Calculated properties

vanadium aluminium carbide MAX phase (P6_3/mmc, hexagonal), Ti substitutional on vanadium, 1 in 16; PBEsol; substitution energy: -0.35 eV
Zr2O (P-31m, trigonal); HSEsol (remark: doubtful: the average over energy may be far from the value at the Fermi level itself, and can even change the other way); density of states within about 0.4 eV of the Fermi level: 0.298 states/eV per atom
CaPdIn2 (Cmcm, orthorhombic); vdW-DF2; density of states within about 0.2 eV of the Fermi level: 0.429 states/eV per atom
Ga2Al8P4Sb5As (C2, monoclinic); PBEsol; volume: 24.8 Å³/atom
In3Ga3N5As (Cm, monoclinic), O substitutional on N (site 4 of 5), 1 in 15; HSE06 (remark: doubtful: it includes the strain energy of another functional's geometry); substitution energy: -2.21 eV
ZrSnSe4 (Cmc2_1, orthorhombic), 2D sheet, 1 layer; GLLB-SC; calculated band gap: 1.57 eV
(10-10)-oriented La3ZnAl3Si2 surface (P-62m, hexagonal), 18.7 Å film; HSE06; density of states within about 0.2 eV of the Fermi level: 0.266 states/eV per atom
A15 Ti3Au; r2SCAN; lattice constant a: 5.088 Å [measured: a = 5.096 Å (A15, X-ray diffraction)]